Calculated properties

At the r²SCAN+rVV10 level, monoclinic Sb2AsSe2 (C2/m) shows a bulk modulus B0 of 32 GPa.
According to r²SCAN, hexagonal molybdenum nickel germanide Mo2Ni3Ge (P63/mmc) has an average volume per atom of 12 Å³/atom.
According to the RPA on formation and cohesion (on r²SCAN's orbitals), Sr2BeO3 (Cmce) has a ΔEf^RPA of -3.03 eV per atom and a cohesive energy in the random-phase approximation of 5.30 eV per atom.
At the r²SCAN+DMFT at 600 K with a fixed double counting, paramagnetic level, monoclinic sodium chromium sulfide NaCr2S4 (P2/m) (double counting: fixed, bands: r2scan, kelvin: 600) shows a DMFT spectral gap in the paramagnetic state of 0.0 eV, a largest screened local moment along one axis from paramagnetic DMFT of 2.81 Bohr magnetons and a maximum root-mean-square z component of the instantaneous local moment in DMFT of 3.10 Bohr magnetons.